DFT results

compound  symmetry  case  functional  result
TaHfGe  #139  (001) slab, 14.6 Å slab  DFT-PBEsol  mean density of states in a window of roughly ±0.2 eV centred on EF 0.566 states/eV per atom
Ti2CoSi2  #127  (100) slab, 5.9 Å slab  DFT-r2SCAN  mean density of states in a window of roughly ±0.2 eV centred on EF 0.735 states/eV per atom
ZrAu3  Pmmn  (100) surface, 7.2 Å film  mBEEF  mean density of states in a window of roughly ±0.2 eV centred on EF 0.806 states/eV per atom
half-Heusler PtYbSb  -  (110) slab, 11.5 Å slab  SOGGA  mean density of states in a window of roughly ±0.2 eV centred on EF 0.584 states/eV per atom
InAgTi  #194  (11-20) slab, 4.6 Å slab  DFT-HSE06  mean density of states in a window of roughly ±0.2 eV centred on EF 0.709 states/eV per atom
Ru6ZrSc5  #71  (001) slab, 13.5 Å slab  HISS  mean density of states in a window of roughly ±0.2 eV centred on EF 0.371 states/eV per atom
NiScC2  #129  (100) slab, 8.3 Å slab  DFT-r2SCAN  mean density of states in a window of roughly ±0.2 eV centred on EF 0.444 states/eV per atom
Sc2AsSe  #166  -  HISS  mean density of states in a window of roughly ±0.2 eV centred on EF 0.323 states/eV per atom; ⟨vF⟩ 7.036 10⁵ m/s